formula & space group & case & theory & remark & substitution energy E$_{sub}$ [eV] \\
\hline
NbW$_{2}$MoSe$_{8}$ (niobium tungsten molybdenum selenide) & Pmm2, no. 25 & tellurium substituting for selenium (next to 2 Mo and 1 W), 1 in 16 & PBE & doubtful: it includes the strain energy of another functional's geometry & 0.73 \\
Fe-Co compound Fe$_{7}$Co & Im-3m, no. 229 & nickel substituting for cobalt, 1 in 4 & LDA & - & 0.22 \\
W-Cu-Al compound W$_{2}$CuAl$_{5}$ & P4/mmm, no. 123 & germanium substituting for aluminum (next to 6 Al, 2 Cu and 4 W), 1 in 20 & PET-OMAD-S (machine-learned potential) & - & 0.41 \\
rock-salt PbTe & Fm-3m, no. 225 & bismuth substituting for lead, 1 in 16 & PBE & doubtful & 0.76 \\
zinc-blende ZnO & - & gallium substituting for zinc, 1 in 16 & PBE & doubtful & -0.48 \\
WHfS$_{2}$Te$_{2}$ & P3m1, no. 156 & antimony substituting for tellurium (next to 3 W), 1 in 8 & r2SCAN & doubtful: it includes the strain energy of another functional's geometry & 0.91 \\
ordered MoS$_{1.5}$Se$_{0.5}$ & P-1, no. 2 & indium substituting for molybdenum (next to 4 S and 2 Se), 1 in 8 & PBEsol & doubtful: it includes the strain energy of another functional's geometry & 5.39 \\
K$_{3}$Au$_{3}$Sb$_{2}$ (potassium gold antimonide) & R-3m, no. 166 & zinc substituting for gold, 1 in 12 & PBE & doubtful & 0.69 \\